{"compound": "non-crystalline InGaZnO4 formed by cooling at 3 kelvin per picosecond", "system": "O atom (bonded to 1 In, 1 Ga and 2 Zn; 2.56 Å from the defect) at an O vacancy (charge +2; the missing O was bonded to 2 Ga and 2 Zn; nearest metals Ga at 2.1 Å, Zn at 2.2 Å, Zn at 2.3 Å, Ga at 2.3 Å and In at 3.4 Å)", "method": "DFT (r2SCAN)", "remark": "such values missed their lab check; a learned potential made the glass", "nuclear quadrupole coupling constant C_Q of ¹⁷O [MHz]": -3.90, "EFG asymmetry parameter η": 0.78}